DFT results

Os<sub>3</sub>Sb<sub>2</sub>As<sub>4</sub> in P2<sub>1</sub>/c by r2SCAN → density 11.06 g/cm3, formation energy with respect to competing phases 49 meV/atom, atomisation energy per atom 4.71 eV/atom